Computed values

Calculations on the reaction O-WF5* + Me2NNH2 → O-WF4(NHNMe2)* + HF (co-reactant's ligand exchange; following O-H* + WF6 → O-WF5* + HF; the grafted W is bonded to one O of the surface) on (101) face of α-cristobalite (SiO2) bearing 4.9 single silanols (≡Si–OH) per square nanometre (computational cell spanning 1.63 nm^2) with r2SCAN+rVV10 yield a lower limit on νi of the TS imaginary mode of 847 cm-1.